Calculated properties

Within DFT-r2SCAN, InSb (F-43m) (under uniaxial tension along [100], all other stress components relaxed) is found to have a shortest In-Sb distance (among the unstrained crystal's neighbours, at the highest stress) of 3.02 Å and a longest In-Sb distance (among the unstrained crystal's neighbours, at the highest stress) of 3.02 Å.